First-principles data

Task: estimate the r2SCAN+rVV10 result for an isolated slab with 8 metal-atom layers built from bulk ferroelectric Pca21 ZrO₂ in the (101) orientation (polar axis c, with 1 × (3 O replaced by 2 N) on each face per 37 Å² cell, faces named by its polarization as cut) (remark: not checked against measurements; the film left that phase as it relaxed, and what it became depends on the search; the k-mesh can miss a band edge).
Answer: ionisation energy of the positively polarised face 5.29 eV, ionization energy of the negative polar surface 5.34 eV, EA of the positively polarized surface 1.91 eV, electron affinity E_vac − EC on the side with negative bound polarization charge 1.96 eV and calculated VBM–CBM gap (counting any surface states) 3.38 eV

Q: What does vdW-DF2 give for SiI4 adsorbed on bare Mo(110) (coverage 0.89 per nm², reacted: split into Si (on Mo) and 4 × I (on Mo), 4 I-Si bonds opened)?
A: The shortest interfacial Si-Mo bond, adsorbate Si to substrate Mo is 2.52 Å.

Q: What does TASK give for oxygen vacancy (V_O) close to the interface between amorphous Al₂O₃ and amorphous SiO₂ (depth in a-Al₂O₃ = 0.6 Å, relative to interface 1) (remark: one site in one model; a lower structure may be missing; the same calculation in HSE06 missed its lab check)?
A: The +2/0 trap level above the valence band edge of amorphous Al₂O₃ is 1.93 eV.

Task: estimate the rev-vdW-DF2 result for the Langmuir–Hinshelwood step ScBr* + H* → Sc* + HBr* on the Al/Sc-terminated (111) face of Al₃Sc (remark: this method missed its lab check; no saddle, and the path may rise further).
Answer: energy of the highest point on the proposed path relative to the reactants adsorbed separately 3.01 eV